DFT results

Formula & System & Method & Remark & ⁶⁷Zn quadrupolar coupling constant C_Q [MHz] \\
\hline
InGaZnO$_4$ (amorphous, low density, 5.24 g/cm³) & Zn atom (bonded to 4 O at 1.85 to 2.15 Å), defect-free quenched configuration #4 & HSE06 on r2SCAN geometries & such values missed their lab check; a learned potential made the glass & -35.3 \\